Crystal	Theory	Remark	Reaction energy (each species adsorbed separately) [eV]
the reaction RhCl(PF3)2* → Rh(PF3)2* + Cl* on Rh(211)	r2SCAN+rVV10//rev-vdW-DF2	this method puts whole depositions too far uphill; a bond is so stretched that an adsorbate may be little more than its pieces; the slab's lower magnetic state isn't used	-0.58
CNH* dissociation into NH* and C* on Ru(10-11)	r2SCAN+rVV10//rev-vdW-DF2	not checked against measurements	-1.33